Computed values

transition-state theory on optB88-vdW//r²SCAN+rVV10 (no better than guessing on published processes) run on bare W(110) vs. a-SiO₂ (4.1 OH/nm²), initial uptake of bis(cyclopentadienyl)dimethylhafnium after the inhibitor acetic acid (100 Pa; a layer with a one-molecule gap in each cell wherever it stays), precursor at 10 Pa (remark: r2SCAN+rVV10 missed its lab check on sticking probabilities; first steps on ideal surfaces, not a film's selectivity; one patch of a glass that a learned potential made; the slab has a lower form; this approach missed its lab check on selectivity; uptake on SiO2 may be too low; uptake on W(110) may be too low) finished: base-10 logarithm of the uptake rate on W(110) relative to SiO₂ at 150 °C = -45.0